{"compound": "Ni2Si", "space_group": "Pnma", "system": "interstitial B, another low site, B next to 6 Ni and 3 Si, 1.30 Å from the nearest ideal Si site", "method": "r2SCAN+rVV10 on rescaled r2SCAN geometries", "remark": "not checked against measurements", "ΔE without ZPE vs. the lowest-energy r2SCAN site (B next to 5 Ni and 3 Si) [eV]": 0.08}